Calculated properties

YZnPS, neutral P-on-S antisite defect (P_S) in a sheet, 32-atom cell
functional: r2SCAN
net spin moment of the cell: 1 μB

2H-MoS₂ in P6₃/mmc, #194, La dopant on a Mo site (La_Mo), 1 in 8
functional: r²SCAN+D3(BJ)
remark: doubtful
net spin moment of the cell: 2.875 μB
largest spin moment on one atom: 0.452 μB

Al₃B₂N₅ in R3m, #160, neutral N-site vacancy (V_N) (site 5 of 5), 40-atom cell
functional: rMS-RPBEl
net spin moment of the cell: 1.001 μB
largest spin moment on one atom: 0.093 μB

MnNiSe₂ in P3̄m1, #164, neutral Se-site vacancy (V_Se), 36-atom cell
functional: HSE06
remark: doubtful
net spin moment of the cell: 29 μB
largest spin moment on one atom: 4.424 μB

CaY2O4 in Cmcm, Sr substituting for Y, 1 in 8
functional: LDA
net spin moment of the cell: 0.988 μB
largest spin moment on one atom: 0.376 μB

LaScBi₂O₆ in R3, #146, Sn dopant on a Bi site (Sn_Bi) (site 2 of 2), 1 in 6
functional: r2SCAN
net spin moment of the cell: 1 μB
largest spin moment on one atom: 0.175 μB

M-type LuTaO₄ in C2/c, #15, Mn dopant on a Ta site (Mn_Ta), 1 in 4
functional: WC
net spin moment of the cell: 2 μB
largest spin moment on one atom: 1.686 μB

Hf₂N₂Se in P6₃/mmc, #194, Ge dopant on a N site (Ge_N), 1 in 16
functional: rSCAN
net spin moment of the cell: 1 μB
largest spin moment on one atom: 0.211 μB

Zn₃S₂Se in Cmc2₁, #36, In dopant on a Zn site (In_Zn) (site 3 of 3), 8.33% In
functional: PBEsol
remark: doubtful
net spin moment of the cell: 0.222 μB
largest spin moment on one atom: 0.048 μB

cubic perovskite KTaO₃, Ag dopant on a Ta site (Ag_Ta), 1 in 8
functional: PBEsol
remark: doubtful: the moment doesn't fit the electron count, so bands are partly filled on this k-mesh
net spin moment of the cell: 0.694 μB
largest spin moment on one atom: 0.164 μB

Na2HgBr4 in Cmmm, neutral Hg vacancy, 28-atom cell
functional: PBEsol
net spin moment of the cell: 2 μB
largest spin moment on one atom: 0.172 μB

β-CaB₄O₇, Cd dopant on a B site (Cd_B) (site 2 of 2), 1 in 16
functional: r2SCAN
net spin moment of the cell: 1 μB
largest spin moment on one atom: 0.278 μB

Ba2ThAg2Se5 in C2/m, La substituting for Ba, 1 in 6
functional: r²SCAN+D3(BJ)
remark: doubtful
net spin moment of the cell: 0.500 μB
largest spin moment on one atom: 0.075 μB

Cs₂ZrCl₆ in Fm3̄m, #225, neutral Zr interstitial (Zrᵢ), 36-atom cell
functional: optB88-vdW
remark: doubtful: the moment doesn't fit the electron count, so bands are partly filled on this k-mesh
net spin moment of the cell: 2.152 μB
largest spin moment on one atom: 1.390 μB

Ga4AlP3As2 in R3m, Cd substituting for Ga (site 1 of 4), 1 in 16
functional: WC
remark: doubtful: the moment doesn't fit the electron count, so bands are partly filled on this k-mesh
net spin moment of the cell: 0.556 μB
largest spin moment on one atom: 0.061 μB

fergusonite GdNbO₄, Hf dopant on a Nb site (Hf_Nb), 1 in 4
functional: r2SCAN
net spin moment of the cell: 27 μB
largest spin moment on one atom: 6.927 μB

CsSr₂Nb₃O₁₀ in P4/mmm, #123, neutral O-site vacancy (V_O) (5-fold site), 32-atom cell
functional: r²SCAN+D3(BJ)
remark: doubtful: the moment doesn't fit the electron count, so bands are partly filled on this k-mesh
net spin moment of the cell: 0.624 μB
largest spin moment on one atom: 0.077 μB

Sr₂FeO₃ in Immm, #71, neutral Fe-site vacancy (V_Fe), 30-atom cell
functional: r2SCAN
net spin moment of the cell: 14 μB
largest spin moment on one atom: 3.355 μB

AcZn₂PN₄ in I4̄2m, #121, C dopant on a N site (C_N), 1 in 16
functional: PBEsol
remark: doubtful
net spin moment of the cell: 0.333 μB
largest spin moment on one atom: 0.105 μB

Mg₂CdZnTe₄ in I4̄2m, #121, neutral Cd-site vacancy (V_Cd), 32-atom cell
functional: PBEsol+D3(BJ)
remark: doubtful: the moment doesn't fit the electron count, so bands are partly filled on this k-mesh
net spin moment of the cell: 1.498 μB
largest spin moment on one atom: 0.354 μB

orthorhombic FeSi₂, Cd dopant on a Si site (Cd_Si) (site 2 of 2), 6.25% Cd
functional: r2SCAN
net spin moment of the cell: 2 μB
largest spin moment on one atom: 1.342 μB

pyrite-type MgO₂, Br dopant on an O site (Br_O), 1 in 32
functional: LDA
net spin moment of the cell: 1 μB
largest spin moment on one atom: 0.579 μB

HfSHBr, Ta dopant on a Hf site (Ta_Hf) in a sheet, 1 in 9
functional: TASK
net spin moment of the cell: 1 μB
largest spin moment on one atom: 0.698 μB

WMoS2Te2, As substituting for S (next to 1 Mo and 2 W) in a sheet, 1 in 12
functional: r2SCAN
net spin moment of the cell: 1 μB
largest spin moment on one atom: 0.158 μB